Simulation summary

r²SCAN+rVV10 gives GeAs4Te7 [P-3m1] a ΔHf of 0.00 eV atom⁻¹. r²SCANh predicts that BiRhTi4Sn14O40 [P-1] has a ΔHf of -2.05 eV atom⁻¹. r2SCAN predicts that Mg3Si4O11 [Pmma] has a ΔHf of -2.98 eV atom⁻¹. r2SCAN predicts that La4HfN5 [R-3m] has a ΔHf of -1.55 eV atom⁻¹. r2SCAN predicts that CuBe7Zn4 [P-3m1] has a ΔHf of 0.01 eV atom⁻¹. PBEsol gives Y4Pt2N [Fd-3m] a ΔHf of -1.22 eV atom⁻¹. r2SCAN gives Ba24In16P31Cl [P1] a ΔHf of -1.04 eV atom⁻¹. r²SCAN+rVV10 predicts that GaSe2 [P-1] has a ΔHf of -0.49 eV atom⁻¹. r2SCAN gives Li8Ti18N27 [P-31m] a ΔHf of -1.56 eV atom⁻¹. r²SCAN+rVV10 predicts that CsBa6HfRu4O18 [R3m] has a ΔHf of -2.37 eV atom⁻¹. r2SCAN predicts that Hf11N12 [R-3m] has a ΔHf of -1.82 eV atom⁻¹. r²SCAN+rVV10 predicts that Cs7In8Sb8As3Te [P21] has a ΔHf of -0.54 eV atom⁻¹. r2SCAN predicts that NiPS [P213] has a ΔHf of -0.42 eV atom⁻¹. r2SCAN predicts that Ta8Zn3 [C2/m] has a ΔHf of 0.02 eV atom⁻¹. r2SCAN gives Ca5Sn2As6 [Pbam] a ΔHf of -1.03 eV atom⁻¹. r²SCAN+rVV10 gives Na3Pr2YO6 [C2/c] a ΔHf of -2.94 eV atom⁻¹.